Simulation summary

## In3Te4 in #166, Co_In (site 1 of 2), sublattice concentration 1/12
optPBE-vdW results
remark: doubtful
substitution energy: 0.99 eV

## tetragonal manganese mononitride, vanadium replacing manganese, sublattice concentration 1/16
PBEsol results
remark: doubtful
net spin moment of the cell: 1.61 μB

## UWB4 in #65, V_U^0, 24-atom cell, μi = μi(pure element)
LDA results
remark: doubtful: it includes the strain energy of another functional's geometry
formation energy: 4.46 eV

## HfTiN2 in I41/amd, neutral N vacancy, 32-atom cell, from the pure elements
PBEsol results
formation energy: 3.36 eV

## MoRu3Ni2 in Amm2
PET-OMat-S (machine-learned potential) results
shear modulus (Hill average): 109.7 GPa
Young's modulus (Hill average): 286.9 GPa
Poisson's ratio (Hill average): 0.308
longitudinal speed of sound in a polycrystal: 6.049 km/s
transverse speed of sound in a polycrystal: 3.183 km/s
elastic Debye temperature: 448.3 K

## Ti3AlC in #166, Nb_Al, sublattice concentration 1/7
HSE06 results
density of states within about 0.4 eV of the Fermi level: 0.419 states/eV per atom

## InAu2Sb in Pmmn, (100) surface, 8.8 Å film
PBEsol results
surface energy: 0.75 J/m²

## Pt2Si3 in #194, Pb_Pt, sublattice concentration 1/12
r²SCAN+SOC results
density of states within about 0.4 eV of the Fermi level: 0.275 states/eV per atom

## TiIr2In in P4/mmm, neutral Ti-on-Ir antisite, 32-atom cell, from the pure elements
PBEsol results
formation energy: 0.76 eV

## V2Al3 in #83, (110)-oriented surface, 8.5 Å slab
r2SCAN results
mean distance to the nearest neighbour: 2.587 Å
distance between the film's outermost nuclei: 7.809 Å
shortest distance between two atoms: 2.427 Å

## TiS3 in P21/m, Ru substituting for Ti, 1 in 8
HSE06 results
remark: doubtful: it includes the strain energy of another functional's geometry
substitution energy: 3.79 eV

## K2Li2SSe in P4mm, As substituting for S, 1 in 4
r²SCAN+rVV10 results
net spin moment of the cell: 1 μB
largest spin moment on one atom: 0.461 μB

## NbCoGe in #186
PBEsol results
remark: doubtful: the average over energy may be far from the value at the Fermi level itself, and can even change the other way
density of states within about 0.2 eV of the Fermi level: 0.275 states/eV per atom

## Sn2Ge3 in #12, Sb_Ge (site 2 of 3), sublattice concentration 1/18
HSE06 results
remark: doubtful: it includes the strain energy of another functional's geometry
substitution energy: 0.42 eV

## TiSiO4 (titanium orthosilicate) in #216
SevenNet-0 (machine-learned potential) results
bulk modulus: 118 GPa

## Ta10Ga6N in #162
LDA results
remark: doubtful: the average over energy may be far from the value at the Fermi level itself, and can even change the other way
density of states within about 0.4 eV of the Fermi level: 0.407 states/eV per atom

## BaWO4 in P21/m, (001) surface, 21.8 Å film
r2SCAN results
surface energy: 0.39 J/m²

## Ag9Cu in #83, (110)-oriented surface, 18.0 Å slab
HSE06 results
remark: doubtful
density of states within about 0.2 eV of the Fermi level: 0.236 states/eV per atom

## ZrSn4S7Se3 in P3m1, I substituting for Se (site 1 of 3), 1 in 9
HSE06+D3(BJ) results
remark: doubtful
calculated widest gap near the Fermi level: 0.931 eV
net spin moment of the cell: 0.500 μB
largest spin moment on one atom: 0.054 μB

## TaPtNiCu in I-4m2, (100) surface, 3.8 Å film
GAM results
density of states within about 0.2 eV of the Fermi level: 0.441 states/eV per atom

## Hf4CoBi2 in I4/mcm, (100) surface, 10.9 Å film
HSE06 results
density of states within about 0.2 eV of the Fermi level: 0.760 states/eV per atom

## Zr2TiPtSi4 in #6, Zr_Ti^0, 32-atom host supercell
r2SCAN results
density of states within about 0.4 eV of the Fermi level: 0.464 states/eV per atom

## Na3MoCl6 (sodium hexachloromolybdate(III)) in #163, V_Cl^0, 40-atom host supercell
PBEsol results
calculated widest gap near the Fermi level: 0.479 eV
calculated gap between filled and empty levels: 0.479 eV

## Y2ZrCo2 in #71, (100)-oriented surface, 7.5 Å slab
vdW-DF-C09 results
calculated band gap: 0.00 eV